Simulation summary

[OFR2] YNb2Al4 [I4/mmm, no. 139], neutral Al antisite on the Nb site, 28-atom cell, from the pure elements (remark: doubtful: it includes the strain energy of another functional's geometry): energy of formation = 0.57 eV
[TM] Ti3In [Pm-3n, no. 223], neutral Ti antisite on the In site, 32-atom cell, In-rich (remark: doubtful: it includes the strain energy of another functional's geometry): energy of formation = 1.32 eV
[r²SCAN+SOC] Mg5PdZn2 [Fmmm, no. 69], neutral Pd-site vacancy, 32-atom cell, from the pure elements (remark: doubtful: it includes the strain energy of another functional's geometry): energy of formation = 2.03 eV
[rVV10] Ga8TeSe3S4 [Pm, no. 6], neutral Te antisite on the Se site (site 2 of 3), 32-atom cell, from the pure elements: energy of formation = 0.62 eV
[hybrid DFT (HSE06)] NaY2AgSe4 [P2/m, no. 10], neutral Na-site vacancy, 32-atom cell, from the pure elements (remark: doubtful: it includes the strain energy of another functional's geometry): energy of formation = 3.36 eV
[DFT (r2SCAN)] La2Mn3RhP4 [P-4m2, no. 115], neutral Rh antisite on the Mn site (site 3 of 3), 30-atom cell, from the pure elements (remark: doubtful: the cells may be in different spin or electronic states, so their differences needn't come from the stated change): energy of formation = -2.36 eV
[DFT (PBEsol)] Cd3HgS4 [P1], neutral S vacancy (site 1 of 8), 32-atom cell, from the pure elements: energy of formation = 1.89 eV
[hybrid DFT (HSE06)] SrPO3F [P21/c], neutral O interstitial, 24-atom cell, from the pure elements (remark: doubtful: it includes the strain energy of another functional's geometry): energy of formation = 2.40 eV
[AM05] RbBrCl2 [R-3m, no. 166], neutral Br antisite on the Cl site, 48-atom cell, from the pure elements (remark: doubtful: it includes the strain energy of another functional's geometry): energy of formation = 0.21 eV
[DFT (LDA)] MgZn6Se5Te2 [R3m, no. 160], neutral Se-site vacancy (site 4 of 5), 42-atom cell, from the pure elements (remark: doubtful: it includes the strain energy of another functional's geometry): energy of formation = 3.76 eV
[DFT (r2SCAN)] IrPt7 [Fm-3m, no. 225], neutral Ir-site vacancy, 32-atom cell, Pt-rich: energy of formation = 1.07 eV
[DFT (r2SCAN)] MoSn2 [I4/mcm, no. 140], neutral Mo-site vacancy, 24-atom cell, Mo-rich: energy of formation = 0.96 eV
[DFT (PBEsol)] KThCuS3 [Cmcm, no. 63], neutral S-site vacancy (5-fold site), 36-atom cell, from the pure elements: energy of formation = 4.11 eV
[hybrid DFT (HSE06)] La8Si5As [I-4, no. 82], neutral La-site vacancy (site 2 of 2), 28-atom cell, from the pure elements (remark: doubtful: it includes the strain energy of another functional's geometry): energy of formation = 3.14 eV
[DFT (r2SCAN)] Pt9Sn2Bi [P4/mmm, no. 123], neutral Bi antisite on the Pt site (site 4 of 4), 24-atom cell, from the pure elements: energy of formation = 2.18 eV
[MACE-MPA-0 (machine-learned potential)] In3Sn3Se8 [R-3m], neutral In vacancy (6-fold site), 28-atom cell, from the pure elements: energy of formation = 1.42 eV